PET-OMAD-S (machine-learned potential) predicts that MnP-type PdSi in Pnma (-0.75% biaxial strain in the (001) plane) has an energy relative to the unstrained structure of 1.041 meV per atom and a mean in-plane normal stress in the tension-positive convention of -1.563 GPa. MACE-MPA-0 (machine-learned potential) predicts that Sr2TiNbO6 in No. 123 (uniaxial strain ∥ [001]: -1.6%) has an energy relative to the unstrained structure of 3.001 meV per atom and a uniaxial stress (+ tensile, − compressive) of -4.749 GPa.